| formula | space group | method | reciprocal screening length [Å⁻¹] |
|---|---|---|---|
| anorpiment (As₂S₃) | - | a fit to the RPA's screening (on r2SCAN's bands) | 1.22 |
| ordered BeSe₀.₅S₀.₅ | No. 112 | a fit to the RPA's screening (on r2SCAN's bands) | 1.30 |
| chalcopyrite GaLiTe₂ | - | a fit to the RPA's screening (on r2SCAN's bands) | 1.12 |
| magnesite (CMgO₃) | - | a fit to the RPA's screening (on r2SCAN's bands) | 1.51 |
| Ge₂N₄Sn | No. 166 | a fit to the RPA's screening (on r2SCAN's bands) | 1.45 |
| HfSnO4 | Cmmm | a fit to the RPA's screening (on r2SCAN's bands) | 1.45 |
| wurtzite BeS | No. 186 | a fit to the RPA's screening (on r2SCAN's bands) | 1.33 |
| Ga₂HgSe₂ | No. 166 | a fit to the RPA's screening (on r2SCAN's bands) | 1.18 |